Simulation summary

[PBE0-D3(BJ)/SMD//B3LYP-D4 with no outer waters] the aqueous conversion of [Fe(C9H6NO)(H2O)4]²⁺ (octahedral, sextet, ligand bound by 1 phenolic O and 1 ring N) to [Fe(C9H6NO)(H2O)3]²⁺ (trigonal bipyramidal, sextet, ligand bound by 1 phenolic O and 1 ring N), balanced by liquid water; ligand, in any protonation state: 8-hydroxyquinolinate (remark: not checked against measurements; a ligand is largely a radical, so the oxidation state is only formal): standard Gibbs energy change at 25 °C = 23.2 kJ/mol
[ωB97X-D3(BJ)] the transition state of the gas-phase ligand exchange Pt(CH2CHCH2)2 + Si2H6 → PtH(CH2CHCH2) + CH2CHCH2SiH2SiH3, singlet path, step 1 of 2: Pt-C distance (bond that the reaction breaks) = 2.13 Å, Pt-C Mayer bond order (bond that the reaction breaks) = 1.81, Si-H distance (bond that the reaction breaks) = 1.53 Å, Si-H Mayer bond order (bond that the reaction breaks) = 0.79, Pt-H distance (bond that the reaction forms) = 1.94 Å, Pt-H Mayer bond order (bond that the reaction forms) = 0.16
[rev-vdW-DF2] the reaction CH2CCH* → CH2C* + CH* on Al-terminated Ni2Al3(10-11) (remark: a much lower path may exist): C-C distance in the transition state (breaking bond) = 2.05 Å, magnitude of the transition state's imaginary frequency (rigid slab) = 250 cm-1, net Bader charge on the adsorbate in the transition state = -3.52 e, zero-point correction to the forward barrier = -0.09 eV
[HSE06 on r2SCAN+rVV10 geometries] held-flat layered hexagonal Al0.67Sc0.33N with P on the anion site at 2.08% occupancy, fully relaxed, single Al32Sc16PN47 SQS (remark: not checked against measurements): highest filled level relative to the wurtzite phase's (aligned at the anions) = 1.08 eV, lowest empty level relative to the wurtzite phase's (aligned at the anions) = -0.39 eV